We ran LDA on NaLiTaNbO6 [R3] (remark: doubtful: it includes the strain energy of another functional's geometry) and found that its ΔEf is -2.90 eV per atom. When MoZrN2 [P-6m2] is calculated with MACE-MPA-0 (machine-learned potential) (remark: doubtful: it relaxed to a cell whose proportions differ from the given one's by over 8%), the ΔEf is -0.87 eV per atom. We ran PBEsol on ordered Cd0.5Zn0.5Se0.5S0.5 [I212121] and found that its ΔEf is -0.65 eV per atom. We ran PET-OMat-S (machine-learned potential) on AlInTe3 [Cm] (remark: doubtful: it includes the strain energy of another functional's geometry) and found that its ΔEf is -0.29 eV per atom. When Al6N3AsP2 [P31m] is calculated with PBEsol, the ΔEf is -0.62 eV per atom. When zinc-blende SnC [F-43m] is calculated with PBE, the ΔEf is 0.75 eV per atom. When Zn4CuCdMg2O8 [Pm] is calculated with SevenNet-0 (machine-learned potential), the ΔEf is -1.56 eV per atom. We ran WC on Si2GeN4 [Imma] (remark: doubtful: it includes the strain energy of another functional's geometry) and found that its ΔEf is -0.76 eV per atom.